First-principles data

GaAl$_{2}$ScO$_{6}$ (space group R3) by DFT (LDA) => electron band mass 0.45 m0
Ni$_{3}$RuSi$_{8}$ (space group P4/mmm) by WC (remark: doubtful: it includes the strain energy of another functional's geometry) => formation energy -0.4 eV/atom